Calculated properties

Task: estimate the LDA result for Sn2AsI (space group Pmc21) (uniaxially strained by -0.8% along [001]).
Answer: density of states within about 0.2 eV of the Fermi energy 0.220 states/eV per atom

Q: What does LDA give for titanium (space group Im-3m)?
A: The density of states within about 0.2 eV of the Fermi energy is 2.012 states/eV per atom and the avg. Fermi velocity vF is 3.254 10⁵ m/s.

Q: What does LDA give for Ti3Co3GeSi2 (space group P-6)?
A: The density of states within about 0.2 eV of the Fermi energy is 0.767 states/eV per atom.

Task: estimate the r2SCAN result for dinickel silicide (space group Fm-3m) (cell parameters taken from Pd2Si).
Answer: density of states within about 0.2 eV of the Fermi energy 0.572 states/eV per atom, avg. Fermi velocity vF 5.212 10⁵ m/s, spin polarization P close to the Fermi level 26.35 %, GH 33.16 GPa, Hill-averaged Young's modulus 81.38 GPa and C11 84.50 GPa
Measurements on unstrained Ni2Si (Pnma) find a Young's modulus of 160.88 GPa.

Q: What does PBEsol give for Cu2AuSn (space group Fm-3m) (cell parameters taken from Cu2NiSn)?
A: The density of states within about 0.2 eV of the Fermi energy is 0.200 states/eV per atom and the avg. Fermi velocity vF is 12.88 10⁵ m/s.

Q: What does r²SCAN+rVV10 give for Ti3MoSi4 (space group Pm)?
A: The density of states within about 0.2 eV of the Fermi energy is 0.529 states/eV per atom.

Task: estimate the LDA result for MgGe2SnTe5 (space group P3m1) (-1.5% uniaxial strain along [0001], other dimensions held).
Answer: density of states within about 0.2 eV of the Fermi energy 0.567 states/eV per atom

Task: estimate the LAK result for WMoCo3Ru3 (space group P-6m2) (at a pressure of 20 GPa).
Answer: density of states within about 0.2 eV of the Fermi energy 0.567 states/eV per atom

Q: What does PBEsol give for PtIrGeSi (space group Pmn21)?
A: The density of states within about 0.2 eV of the Fermi energy is 0.152 states/eV per atom.

Task: estimate the LDA result for ScGe2GaTe5 (space group P3m1) (+2% biaxial strain in the (0001) plane).
Answer: density of states within about 0.2 eV of the Fermi energy 0.401 states/eV per atom

Q: What does LDA give for AgAuTcCl6 (space group R3)?
A: The density of states within about 0.2 eV of the Fermi energy is 0.844 states/eV per atom.

Task: estimate the PBE result for gamma-TiCu (space group P4/nmm) (uniaxial ε_[100] = +1.6%, ε⊥ = 0).
Answer: density of states within about 0.2 eV of the Fermi energy 0.633 states/eV per atom, avg. Fermi velocity vF 3.702 10⁵ m/s, total energy per atom referenced to zero strain 1.355 meV/atom and uniaxial stress (tension positive) 2.772 GPa

Task: estimate the PW91 result for AlB2-type zirconium boride (space group P6/mmm).
Answer: density of states within about 0.2 eV of the Fermi energy 0.099 states/eV per atom

Q: What does LDA give for hexagonal close-packed ruthenium metal (under biaxial strain of +1.5% in the (10-10) plane)?
A: The density of states within about 0.2 eV of the Fermi energy is 0.803 states/eV per atom, the avg. Fermi velocity vF is 6.573 10⁵ m/s, the total energy per atom referenced to zero strain is 12.58 meV/atom and the direction-averaged in-plane stress σip (positive for tension) is 10.80 GPa.

Task: estimate the PBE result for Ni2PdSn (space group Fm-3m) (cell parameters taken from Ni2CuSn).
Answer: density of states within about 0.2 eV of the Fermi energy 0.536 states/eV per atom, avg. Fermi velocity vF 6.168 10⁵ m/s and maximum atom-resolved spin moment 0.000 μB

Q: What does PBEsol give for Ni4GeSi3 (space group Pm) (uniaxially strained by +2% along [010])?
A: The density of states within about 0.2 eV of the Fermi energy is 0.259 states/eV per atom, the total energy per atom referenced to zero strain is 1.978 meV/atom and the uniaxial stress (tension positive) is 2.717 GPa.

Task: estimate the PBE result for GeSi4C4Sn (space group Imm2) (+2% (001) biaxial strain, out-of-plane dimension fixed).
Answer: density of states within about 0.2 eV of the Fermi energy 0.112 states/eV per atom and direction-averaged in-plane stress σip (positive for tension) 6.349 GPa

Q: What does PBE give for Na2NdBiSb (space group P4/nmm)?
A: The density of states within about 0.2 eV of the Fermi energy is 3.748 states/eV per atom, the spin polarization P close to the Fermi level is 97.27 % and the maximum atom-resolved spin moment is 3.538 μB.

Q: What does PBE give for AgNiCu2Al4 (space group Pmmm) (+4.5% (001) biaxial strain, out-of-plane dimension fixed)?
A: The density of states within about 0.2 eV of the Fermi energy is 0.264 states/eV per atom, the total energy per atom referenced to zero strain is 40.98 meV/atom and the direction-averaged in-plane stress σip (positive for tension) is 9.467 GPa.

Task: estimate the RPBE result for a two-dimensional structure of HfSnS2Te2.
Answer: density of states within about 0.2 eV of the Fermi energy 0.251 states/eV per atom

Q: What does PBEsol give for TaNbV3Mn (space group R3m) (+1% biaxial strain in the (0001) plane)?
A: The density of states within about 0.2 eV of the Fermi energy is 0.511 states/eV per atom.

Task: estimate the PBE result for LaAlRu (space group Imma).
Answer: density of states within about 0.2 eV of the Fermi energy 0.675 states/eV per atom

Q: What does LDA give for W6RhPt (space group P4/mmm)?
A: The density of states within about 0.2 eV of the Fermi energy is 0.893 states/eV per atom.

Task: estimate the PBE result for HfWN (space group Cm) (+3.38% shear deformation between [100] and [001]).
Answer: density of states within about 0.2 eV of the Fermi energy 0.341 states/eV per atom, total energy per atom referenced to zero strain 7.642 meV/atom and shear stress 5.309 GPa